RbTl<sub>2</sub>VCl<sub>5</sub> (Immm, no. 71) / r2SCAN+U+rVV10 / ΔE<sub>hull</sub>: 41 meV per atom / ρ: 4.59 g/cm³ / energy of formation including the spin-orbit interaction: -1.505 eV atom⁻¹
Rb<sub>5</sub>LiSb<sub>2</sub> (P6<sub>3</sub>/mmc, no. 194) / r2SCAN+rVV10 / ΔE<sub>hull</sub>: 18 meV per atom / cohesive energy per atom: 1.96 eV atom⁻¹ / ρ: 3.15 g/cm³ / energy of formation including the spin-orbit interaction: -0.542 eV atom⁻¹